crystal; space group; system; functional; result
TiTaS2; Imm2; (100) surface, 8.2 Å film; DFT-PBE; density of states within about 0.2 eV of the Fermi energy 0.815 states/eV per atom
LuScPt2Bi2; R3m; Zn_Pt center (next to 4 Bi, 3 Lu and 1 Sc), 1 in every 8 substituted; DFT-PBE; substitutional energy 2.97 eV